DFT results

| formula | theory | depth of the self-trapped hole's level [eV] | hole self-trapping energy [eV] |
|---|---|---|---|
| ilmenite SnZnO₃ | r2SCAN meta-GGA | 1.18 | 0.32 |